Simulation summary

We ran r²SCAN on an In atom (neighbours O at 2.04, 2.06, 2.11, 2.23 and 2.29 Å; nearest metal In at 3.19 Å; 2.81 Å from the defect) at interstitial H (charge 0; as H on metal; nearest metals In at 2.1 Å, In at 2.7 Å, In at 2.8 Å, Zn at 3.0 Å and In at 3.4 Å) in amorphous InGaZnO4 of low density (5.53 g/cm³) (remark: a learned potential made the glass; this form is never the stable one in HSE06) and found that its s-like net spin within the atom's PAW radius is -0.002 electrons, its p component of the local spin magnetization in the PAW sphere is -0.001 electrons and its d-orbital spin population in the atom's PAW sphere is 0.002 electrons.
When an O atom (neighbours Ga at 1.88 Å (which has 4 O), In at 2.30 Å (6 O), In at 2.36 Å (6 O), In at 2.54 Å (6 O); H at 2.13 Å; 2.13 Å from the defect) at interstitial H (charge 0; as H on metal; nearest metals Ga at 1.9 Å, In at 2.4 Å, In at 2.5 Å, In at 2.6 Å and Ga at 2.9 Å) in amorphous 3:2:1 indium-gallium-zinc oxide is calculated with LAK on r²SCAN geometries (remark: a learned potential made the glass; this form is never the stable one in HSE06), the s-like net spin within the atom's PAW radius is 0.006 electrons and the p component of the local spin magnetization in the PAW sphere is 0.180 electrons.
We ran LAK on r²SCAN geometries on an O atom (neighbours Zn at 1.83 Å (which has 3 O), Zn at 2.00 Å (4 O), Zn at 2.01 Å (4 O), Zn at 2.18 Å (4 O); 2.49 Å from the defect) at an O vacancy (charge +1; the missing O was bonded to 4 Zn; nearest metals Zn at 2.0 Å, Zn at 2.0 Å, Zn at 2.1 Å, Zn at 2.2 Å and Zn at 2.8 Å) in gallium zinc oxide (amorphous, 1 Ga per 5 Zn) (remark: a learned potential made the glass; it may ionize in a larger cell; this form is never the stable one in HSE06) and found that its s-like net spin within the atom's PAW radius is 0.005 electrons and its p component of the local spin magnetization in the PAW sphere is 0.029 electrons.
When an In atom (neighbours O at 2.05, 2.05, 2.10, 2.17 and 2.35 Å; nearest metal In at 3.29 Å; 4.83 Å from the defect) at an O vacancy (charge +1; the missing O was bonded to 3 In and 1 Ga; nearest metals In at 1.9 Å, Ga at 2.2 Å, In at 2.7 Å, In at 3.4 Å and In at 3.6 Å) in amorphous 2:1:1 indium-gallium-zinc oxide is calculated with LAK on r²SCAN geometries (remark: a learned potential made the glass; this form is never the stable one in HSE06), the s-like net spin within the atom's PAW radius is 0.005 electrons, the p component of the local spin magnetization in the PAW sphere is 0.004 electrons and the d-orbital spin population in the atom's PAW sphere is 0.001 electrons.
We ran HSE06 on r²SCAN geometries on an H atom (neighbours Zn at 1.77 Å (which has 4 O), In at 1.94 Å (4 O), Zn at 1.95 Å (3 O); nearest O at 2.54 and 2.61 Å) at an O vacancy holding two H (charge +1; as two H on metals; the missing O was bonded to 2 In and 2 Zn; nearest metals Zn at 2.0 Å, In at 2.0 Å, Zn at 2.2 Å, In at 2.9 Å and Ga at 3.0 Å) in amorphous 1:1:4 indium-gallium-zinc oxide (remark: a learned potential made the glass; the structure isn't a minimum in HSE06; this form is never the stable one in HSE06) and found that its s-like net spin within the atom's PAW radius is 0.017 electrons.
We ran r²SCAN on a Ga atom (neighbours O at 1.85, 1.87, 1.88 and 1.95 Å; nearest metal Ga at 2.93 Å; 5.34 Å from the defect) at an O vacancy (charge +1; the missing O was bonded to 3 Ga; nearest metals Ga at 1.8 Å, Ga at 2.4 Å, Ga at 2.8 Å, Ga at 2.9 Å and Ga at 3.1 Å) in amorphous In-Ga-Zn oxide (In:Ga:Zn = 1:4:1) (remark: a learned potential made the glass; this form is never the stable one in HSE06) and found that its s-like net spin within the atom's PAW radius is 0.003 electrons, its p component of the local spin magnetization in the PAW sphere is 0.002 electrons and its d-orbital spin population in the atom's PAW sphere is 0.000 electrons.
When an O atom (neighbours Zn at 1.88 Å (which has 3 O), Zn at 2.01 Å (5 O), Zn at 2.12 Å (4 O), In at 2.16 Å (5 O); 2.63 Å from the defect) at interstitial H (charge 0; as H on metal; nearest metals Zn at 1.7 Å, In at 2.2 Å, Zn at 2.3 Å, Zn at 2.7 Å and In at 3.2 Å) in amorphous In-Zn oxide (In:Zn = 1:2) is calculated with r²SCAN (remark: a learned potential made the glass; the structure isn't a minimum in HSE06; this form is never the stable one in HSE06), the s-like net spin within the atom's PAW radius is 0.002 electrons and the p component of the local spin magnetization in the PAW sphere is 0.106 electrons.
When an O atom (neighbours Ga at 1.81 Å (which has 4 O), Ga at 1.82 Å (3 O), In at 2.20 Å (6 O); 2.49 Å from the defect) at an O vacancy (charge +1; the missing O was bonded to 1 In and 2 Ga; nearest metals Ga at 1.8 Å, Ga at 1.9 Å, In at 2.7 Å, Zn at 3.4 Å and In at 3.5 Å) in amorphous 1:3:2 indium-gallium-zinc oxide is calculated with HSE06 on r²SCAN geometries (remark: a learned potential made the glass; this form is never the stable one in HSE06), the s-like net spin within the atom's PAW radius is 0.005 electrons and the p component of the local spin magnetization in the PAW sphere is 0.051 electrons.